DFT results

With r2SCAN+rVV10 with HSE06 band edges, we obtain for 1L-antimony triiodide/1L-PbFI (remark: this method failed a lab check: barrier for holes) a hole barrier from the lower sheet into the upper of -0.492 eV.
With r2SCAN+rVV10, we obtain for PdCoO2(0001) on a titanium digermanide (111) substrate a work of separation of 4.16 J/m², a shortest distance across of 2.24 Å and a contact potential of 0.02 eV.
With r2SCAN, we obtain for the crystalline Ta3NbN4/a-ZrO2 interface, with 7 interfacial O atoms per nm² (remark: a learned potential made the glass) a work function of the parted electrode of 6.702 eV.
Calculations on amorphous Si0.8Be0.2O1.8 on 4H-SiC with r2SCAN with hybrid band edges (remark: a learned potential made the glass; this method failed a lab check: barrier for electrons) yield an electron barrier of 2.762 eV.
Calculations on 1L-molybdenum diselenide/1L-MoSi2N4 with r2SCAN+rVV10 yield a binding energy of 18.88 meV/Å², a spacing of 3.393 Å and an interface dipole of 0.146 eV.
With r2SCAN, we obtain for silicon(111) covered by iridium monosilicide an interface energy of 0.86 J/m².
Calculations on zinc telluride (110) covered by AuGa2 with r2SCAN yield an interface energy of 0.72 J/m².
Calculations on SiGe(100) covered by lutetium monosilicide with r2SCAN yield an interface energy of 0.87 J/m².